Computed values

Q: What does r²SCAN give for Os migration by the vacancy mechanism in RhSi (Pnma) (on Rh's site, paired with a vacancy of Rh, axes b < a < c)?
A: The Bader atomic charge of osmium in the transition-state configuration is -1.14 e, the Os magnetic moment at the saddle point is 0 μ_B, the relaxation volume at the saddle point is 0.9 Å³, the shortest Os–Si separation in the transition-state geometry is 2.20 Å and the shortest Os–Rh separation in the transition-state geometry is 2.83 Å.

Task: estimate the r²SCAN result for vacancy-mediated osmium diffusion in hafnium mononitride (Fm-3m) (on the N sublattice, in a pair with one N vacancy).
Answer: QTAIM charge of Os in the ground-state configuration -2.26 e, local magnetic moment on Os in the most stable configuration 0 μ_B, ground-state relaxation volume 18.2 Å³ and shortest Os-Hf distance in the lowest-energy state 2.41 Å